{"formula": "h-BN", "case": "Si substitutional on B adjacent to a B-site vacancy, at the measured lattice, charge -1, spin 1/2, about C1 symmetry, nucleus: B with 3 N at 1.39 to 1.47 Å, 3.89 Å from the atom with the most spin", "xc": "r²SCAN on HSE06 geometries", "remark": "in a test radical the isotropic part was over 25% off the all-electron value", "isotropic ¹¹B hyperfine coupling a [MHz]": 11.2, "axial ¹¹B hyperfine coupling b (A∥ = a + 2b) [MHz]": 3.93}
{"formula": "wurtzite GaN", "sg": "P63mc", "case": "B on Ga's site next to F on N's site, charge +1, spin 1/2, about C1 symmetry, nucleus: B with 3 N at 1.53 Å, part of the defect, 3.71 Å from the atom with the most spin", "xc": "DD-PBE0 on HSE06 geometries", "remark": "this charge is never the stable one", "isotropic ¹¹B hyperfine coupling a [MHz]": -0.47, "axial ¹¹B hyperfine coupling b (A∥ = a + 2b) [MHz]": 0.54, "quadrupole coupling eQVzz/h of ¹¹B [MHz]": 3.66, "net spin on the atom (in its Voronoi cell) [electrons]": 0.005}
{"formula": "MgO", "sg": "Fm-3m", "case": "B on Mg's site next to a vacancy of O, charge 0, spin 1/2, about Cs symmetry, nucleus: B with 2 O at 1.50 Å and 3 Mg at 2.48 to 2.51 Å, part of the defect and with the most spin", "xc": "DD-PBE0 on HSE06 geometries", "isotropic ¹¹B hyperfine coupling a [MHz]": 607, "axial ¹¹B hyperfine coupling b (A∥ = a + 2b) [MHz]": 31.2, "quadrupole coupling eQVzz/h of ¹¹B [MHz]": -1.73, "net spin on the atom (in its Voronoi cell) [electrons]": 0.501}
{"formula": "HfSiO4", "sg": "I41/amd", "case": "B substitutional on Si adjacent to a N substitutional on O, charge +3, spin 1/2, about C1 symmetry, nucleus: B with 4 O at 1.41 to 1.62 Å, part of the defect, 2.82 Å from the atom with the most spin", "xc": "DD-PBE0 on HSE06 geometries", "isotropic ¹¹B hyperfine coupling a [MHz]": 0.47, "axial ¹¹B hyperfine coupling b (A∥ = a + 2b) [MHz]": 0.96, "quadrupole coupling eQVzz/h of ¹¹B [MHz]": -2.02, "net spin on the atom (in its Voronoi cell) [electrons]": 0.000}